formula; symmetry; case; functional; remark; result
vanadium nickel germanide (VNi6Ge); P4/mmm; -; the RPA on formation and cohesion (on r2SCAN's orbitals); -; ACFDT-RPA formation energy -0.18 eV/atom
calcium hafnium nitride (CaHf4N5); I4/m; -; DFT (r2SCAN); -; "weighted surface energy γ̄ (Wulff shape) 1.45 J m⁻²; flatness of the Wulff construction 1.07; elongation of the equilibrium crystal shape 1; equilibrium morphology sphericity 0.82; formation energy E_f of 5 nm NPs -1.682 eV/atom"
Zr4AlC2; Cmcm; dilute S solute; DFT (PBEsol); -; "C-site substitutional solution enthalpy of S -3.62 eV; solution energy of S on the C site at saturation 0.11 eV; change in supercell volume on replacing one carbon atom with sulfur 9.2 Å^3"
Zr7O8N4; P1; B at an interstitial site; DFT (r2SCAN); may include the filling of a band; interstitial boron binding energy -2.72 eV
titanium nitride (Ti5N2); C2/c; (11-1) face; DFT (r2SCAN); -; surface energy 2.4 J m⁻²
titanium nitride (Ti4N3); Pm-3m; (100) face; DFT (r2SCAN); -; CO adsorption energy using the regularized-restored SCAN (r²SCAN) functional -4.115 eV
LaNi intermetallic; Cmcm; -; r2SCAN, harmonic; -; "lowest zone-center optical phonon frequency from r2SCAN (imaginary modes shown as negative) 68 cm^-1; r2SCAN maximum zone-center phonon frequency without the nonanalytic correction 122 cm^-1; DFT (r2SCAN) frequency of the lowest-lying period-doubling lattice mode (imaginary taken as negative) 33 cm^-1; max. imag. phonon freq. (r2SCAN, listed as negative, 0 if none) 0 cm^-1; highest phonon frequency calculated with r2SCAN 150 cm^-1; centre of gravity of the r²SCAN vibrational density of states 88 cm^-1"
Tb2Ag2Zn15; R-3m; (0001) surface; DFT (r2SCAN); on the TbZn3 side of (0001), next to Tb and Zn; final-state energy for CH4 dissociation onto adjacent sites (r2SCAN) -0.03 eV